Simulation summary

formula & system & functional & remark & adsorbate net charge from Bader charge analysis [e] & ΔΦ (after minus before adsorption) [eV] & highest harmonic wavenumber of the adsorbate [1/cm] \\
\hline
SiH$_3$SiH$_2$ on Si-terminated tetragonal WSi$_2$(112) with 14.5 preadsorbed F atoms per nm² & 1.24 nm² cell & rev-vdW-DF2 & the surface itself rearranges; the layer rearranges into a higher form than its reference, and a lower one may exist; the layer has a lower arrangement that the search missed; may include a further rebuilding of the surface & 0.33 & -0.32 & 2201 \\